DFT results

an adlayer of CH on Si-terminated hexagonal MoSi2(10-11), 1.07 nm² cell / rev-vdW-DF2 (remark: at best metastable in rev-vdW-DF2; lies above a mixture of thinner and denser layers in rev-vdW-DF2) / work function of the adsorbate-covered surface at 11.2 per nm² 3.97 eV / average QTAIM (Bader) charge per adsorbate at 11.2 nm⁻² -1.73 e
bare W(110), inhibitor layer of benzotriazole (bound by benzotriazole → C6H5N3*), 1.48 nm² cell, 0.7 molecules per nm² / r2SCAN+rVV10 (remark: sensitive to the site) / electronic work function (eWF) 4.34 eV
IrSi in Pnma, freestanding 0.42-nm-thick (101)-oriented thin film, 6 atomic layers, both faces Ir-terminated and cut 0.21 Å above the next Si layer / RPBE on rescaled r2SCAN geometries (remark: this method missed its lab check on elements' work functions; partly reconstructed from the ideal cut) / workfunction ϕ 4.92 eV
Cl-covered Cu(100) at a coverage of 1.0 Cl atoms/nm², starting from the clean surface, 1.01 nm² cell / r2SCAN+rVV10 (remark: this method missed its lab check on level shifts) / vacuum level relative to the Fermi level 4.68 eV / work function shift with respect to the unmodified surface 0.09 eV
RuSi in Pm-3m, free-standing 0.62 nm thick (110) film, 3 atomic layers / r2SCAN meta-GGA (remark: this method missed its lab check on elements' work functions) / workfunction ϕ 4.87 eV
AlF adsorbed on Mo(321), 1.11 nm² cell / rev-vdW-DF2 (remark: lies above a mixture of thinner and denser layers in rev-vdW-DF2) / work function of the adsorbate-covered surface at 3.6 per nm² 4.75 eV / average QTAIM (Bader) charge per adsorbate at 3.6 nm⁻² 0.25 e / work function of the adsorbate-covered surface at 7.2 per nm² 5.73 eV / average QTAIM (Bader) charge per adsorbate at 7.2 nm⁻² 0.33 e / work function of the adsorbate-covered surface at 9.0 per nm² 5.23 eV / average QTAIM (Bader) charge per adsorbate at 9.0 nm⁻² 0.30 e
NbP in I41md, free-standing 0.66 nm thick (112) film, 6 atomic layers, unlike faces with the top one Nb-terminated / PBEsol on rescaled r2SCAN geometries (remark: this method missed its lab check on elements' work functions) / work function Φ averaged over both faces 4.20 eV
an adlayer of Cp on Ni/Si-terminated NiSi(010) (axes b < a < c), 1.73 nm² cell / rev-vdW-DF2 (remark: a forced packing, past saturation) / work function of the adsorbate-covered surface at 5.2 per nm² 3.69 eV / average QTAIM (Bader) charge per adsorbate at 5.2 nm⁻² -0.66 e
Si-terminated HfSi(210) (unit cell with b < c < a) with an adsorbed layer of CH, 1.07 nm² cell / rev-vdW-DF2 / work function of the adsorbate-covered surface at 7.5 per nm² 4.18 eV / average QTAIM (Bader) charge per adsorbate at 7.5 nm⁻² -1.56 e / work function of the adsorbate-covered surface at 8.4 per nm² 4.14 eV / average QTAIM (Bader) charge per adsorbate at 8.4 nm⁻² -1.57 e / work function of the adsorbate-covered surface at 9.4 per nm² 4.11 eV / average QTAIM (Bader) charge per adsorbate at 9.4 nm⁻² -1.60 e
atomic chlorine adsorbed as a layer on Si-terminated TaSi2(10-12), 1.53 nm² cell / rev-vdW-DF2 / work function of the adsorbate-covered surface at 5.2 per nm² 4.99 eV / average QTAIM (Bader) charge per adsorbate at 5.2 nm⁻² -0.70 e / work function of the adsorbate-covered surface at 6.5 per nm² 5.34 eV / average QTAIM (Bader) charge per adsorbate at 6.5 nm⁻² -0.69 e
pseudomorphic Pd on bare cubic TaN(100), 3 monolayers / r2SCAN+rVV10 (remark: includes a change of the substrate itself; a form with a torn or sheared substrate is lower; a soft, vacancy-free slab, unlike the real crystal; the slab's layers can slide, which moves energies by 0.2 eV) / vacuum level relative to the Fermi level 4.75 eV / shortest interfacial bond length to substrate N 2.16 angstrom / Bader partial charge per atom in the first layer -0.27 e / unsigned Hirshfeld spin moment per atom in the outermost layer 0.00 μB / first moment of the top layer's d-projected DOS relative to EF -1.53 eV
WC in P-6m2, freestanding 0.71-nm-thick (0001)-oriented thin film, 5 atomic layers, both faces W-terminated / RPBE on rescaled r2SCAN geometries (remark: this method missed its lab check on elements' work functions) / workfunction ϕ 4.78 eV